[r2SCAN+rVV10] V2TaZrSe6 (space group #26): maximum magnetic moment on an individual atom = 2.18 μB, spontaneous magnetization = 0.00 T, magnitude of the spin polarisation of the Fermi-level density of states = 0.00 %, energy by which FM order is favored over the best competing order = -91 meV per magnetic atom
[r2SCAN+U] PdCu3O4 (space group #47): maximum magnetic moment on an individual atom = 0.66 μB, spontaneous magnetization = 0.00 T, energy by which FM order is favored over the best competing order = -42 meV per magnetic atom